| Crystal | Symmetry | System | Theory | Remark | Result |
|---|---|---|---|---|---|
| HfZrO4 | No. 7 | Si-vacancy pair (Si(Hf)–V(O)), an ordered alloy, in its lowest form at each charge | DD-r²SCAN | not checked against measurements | lowest eigenvalue of the elastic dipole tensor in charge state 0 (positive for lattice expansion) 3.3 eV; intermediate principal elastic dipole component, charge 0 (sign convention: positive = expansive) 6.9 eV; highest principal component of the elastic dipole tensor, P_max (charge state 0, positive for expansion of the host) 10.6 eV |
| monoclinic HfO2 | No. 14 | Ni incorporated on the Hf sublattice, in its lowest form at each charge | DD-r²SCAN | the spin is unsure; the supercell may bias an open shell's anisotropy; not checked against measurements | lowest of the three principal elastic dipole components, charge -1, Fermi level pinned to the VBM (positive = lattice dilation) -9.9 eV; elastic dipole tensor, middle principal component, q = -1, E_F at VBM, positive if the defect expands the lattice -0.8 eV; largest principal value of the elastic dipole tensor in charge state -1 with the Fermi level at the VBM (positive for lattice expansion) 0.9 eV |
| wurtzite AlN | - | Os incorporated on the Al sublattice, in its lowest form at each charge | r²SCAN | not checked against measurements | lowest eigenvalue of the elastic dipole tensor in charge state 0 (positive for lattice expansion) 0.1 eV; intermediate principal elastic dipole component, charge 0 (sign convention: positive = expansive) 7.0 eV; highest principal component of the elastic dipole tensor, P_max (charge state 0, positive for expansion of the host) 12.7 eV |
| Ta | No. 229 | Au–vacancy pair (Au(Ta)–V(Ta)), in the lowest form on its migration path | RPBE | the same calculation in PBEsol missed its lab check | P_min, lowest principal value of the elastic dipole tensor P_ij (P > 0 for expansion) -11.5 eV; median of the three elastic dipole tensor eigenvalues (positive when the crystal tends to expand) -11.5 eV; maximum eigenvalue of the elastic dipole tensor P_ij (positive = expansive) -10.6 eV |
| bixbyite Y2O3 | - | C in an interstitial position, in the lowest form on its migration path | PBEsol | a rival form or path lies close; not checked against measurements | lowest of the three principal elastic dipole components, charge +4, Fermi level pinned to the VBM (positive = lattice dilation) 12.7 eV; elastic dipole tensor, middle principal component, q = +4, E_F at VBM, positive if the defect expands the lattice 17.4 eV; largest principal value of the elastic dipole tensor in charge state +4 with the Fermi level at the VBM (positive for lattice expansion) 19.7 eV |
| α-Al2O3 | No. 167 | N in an interstitial position, in its lowest form at each charge | HSE06 | the same atoms are lower as another defect; a doubtful state; not checked against measurements | lowest of the three principal elastic dipole components, charge -3, Fermi level pinned to the VBM (positive = lattice dilation) 8.4 eV; elastic dipole tensor, middle principal component, q = -3, E_F at VBM, positive if the defect expands the lattice 38.7 eV; largest principal value of the elastic dipole tensor in charge state -3 with the Fermi level at the VBM (positive for lattice expansion) 42.9 eV |
| 3C-SiC | - | N-H pair (N(C)–H(i)), in its lowest form at each charge | DD-r²SCAN | the pair may not be bound; not checked against measurements | lowest of the three principal elastic dipole components, charge +2, Fermi level pinned to the VBM (positive = lattice dilation) -4.7 eV; elastic dipole tensor, middle principal component, q = +2, E_F at VBM, positive if the defect expands the lattice 0.1 eV; largest principal value of the elastic dipole tensor in charge state +2 with the Fermi level at the VBM (positive for lattice expansion) 2.2 eV |
| α-Ti | No. 194 | substitutional Sn | r²SCAN | the same calculation in PBEsol missed its lab check | P_min, lowest principal value of the elastic dipole tensor P_ij (P > 0 for expansion) 1.6 eV; median of the three elastic dipole tensor eigenvalues (positive when the crystal tends to expand) 1.6 eV; maximum eigenvalue of the elastic dipole tensor P_ij (positive = expansive) 4.1 eV |
| InGaZnO4 | No. 10 | Sn-vacancy pair (Sn(Ga)–V(Zn)), with its cations ordered, in its lowest form at each charge | r²SCAN | not checked against measurements | lowest of the three principal elastic dipole components, charge -1, Fermi level pinned to the VBM (positive = lattice dilation) 3.4 eV; elastic dipole tensor, middle principal component, q = -1, E_F at VBM, positive if the defect expands the lattice 8.7 eV; largest principal value of the elastic dipole tensor in charge state -1 with the Fermi level at the VBM (positive for lattice expansion) 9.2 eV |
| CuAu-I ordered InGaAs2 | P-4m2 | Cu on Ga's site, an ordered alloy, in its lowest form at each charge | r²SCAN | not checked against measurements | lowest of the three principal elastic dipole components, charge -2, Fermi level pinned to the VBM (positive = lattice dilation) -3.5 eV; elastic dipole tensor, middle principal component, q = -2, E_F at VBM, positive if the defect expands the lattice -3.5 eV; largest principal value of the elastic dipole tensor in charge state -2 with the Fermi level at the VBM (positive for lattice expansion) 1.1 eV |
| wurtzite GaN | No. 186 | N-site vacancy, in its lowest form at each charge | r²SCAN | not checked against measurements | lowest eigenvalue of the elastic dipole tensor in charge state 0 (positive for lattice expansion) -6.2 eV; intermediate principal elastic dipole component, charge 0 (sign convention: positive = expansive) -3.8 eV; highest principal component of the elastic dipole tensor, P_max (charge state 0, positive for expansion of the host) 4.1 eV |
| diamond cubic Si | No. 227 | substitutional Cl, in its lowest form at each charge | HSE06 | - | lowest of the three principal elastic dipole components, charge +2, Fermi level pinned to the VBM (positive = lattice dilation) 4.2 eV; elastic dipole tensor, middle principal component, q = +2, E_F at VBM, positive if the defect expands the lattice 7.8 eV; largest principal value of the elastic dipole tensor in charge state +2 with the Fermi level at the VBM (positive for lattice expansion) 8.2 eV |
| monoclinic ZrO2 | P21/c | Pb on Zr's site, in its lowest form at each charge | DD-r²SCAN | the supercell may bias an open shell's anisotropy; not checked against measurements | lowest of the three principal elastic dipole components, charge +1, Fermi level pinned to the VBM (positive = lattice dilation) 2.5 eV; elastic dipole tensor, middle principal component, q = +1, E_F at VBM, positive if the defect expands the lattice 6.6 eV; largest principal value of the elastic dipole tensor in charge state +1 with the Fermi level at the VBM (positive for lattice expansion) 10.3 eV |
| β-Ga2O3 | No. 12 | Sn-vacancy pair (Sn(Ga)–V(Ga)), in the lowest form on its migration path | PBEsol | depends on the cell's size; not checked against measurements | lowest of the three principal elastic dipole components, charge -2, Fermi level pinned to the VBM (positive = lattice dilation) -0.7 eV; elastic dipole tensor, middle principal component, q = -2, E_F at VBM, positive if the defect expands the lattice 7.8 eV; largest principal value of the elastic dipole tensor in charge state -2 with the Fermi level at the VBM (positive for lattice expansion) 16.7 eV |
| alpha-quartz SiO2 | No. 154 | Te incorporated on the O sublattice, in its lowest form at each charge | r²SCAN | the supercell may bias an open shell's anisotropy; not checked against measurements | lowest of the three principal elastic dipole components, charge +1, Fermi level pinned to the VBM (positive = lattice dilation) 3.9 eV; elastic dipole tensor, middle principal component, q = +1, E_F at VBM, positive if the defect expands the lattice 6.8 eV; largest principal value of the elastic dipole tensor in charge state +1 with the Fermi level at the VBM (positive for lattice expansion) 15.9 eV |
| diamond (C) | - | Ga in an interstitial position, in the lowest form on its migration path | HSE06 | a rival form or path lies close; the same calculation in r2SCAN missed its lab check | lowest of the three principal elastic dipole components, charge +1, Fermi level pinned to the VBM (positive = lattice dilation) 38.8 eV; elastic dipole tensor, middle principal component, q = +1, E_F at VBM, positive if the defect expands the lattice 53.8 eV; largest principal value of the elastic dipole tensor in charge state +1 with the Fermi level at the VBM (positive for lattice expansion) 82.9 eV |